[r2SCAN with half a core hole] amorphous InGaZnO4 with a low mass density of 5.24 g cm⁻³, O atom (of a hydroxyl; neighbours Ga at 1.89 Å (which has 4 O), Zn at 2.02 Å (4 O); H at 0.973 Å; 0.97 Å from the defect) at interstitial H (charge +1; as a hydroxyl; nearest metals Ga at 2.4 Å, Zn at 2.5 Å, Ga at 2.7 Å, Ga at 3.4 Å and Zn at 3.5 Å), broadened by 1 eV, energy scale aligned to the experimental peak of ZnO (remark: not checked against measurements; a learned potential made the glass): X-ray absorption cross-section σ at O K-edge peak 1 of 2 = 1.58 Mb, O K-edge absorption cross section at the 2nd of 2 peaks = 0.56 Mb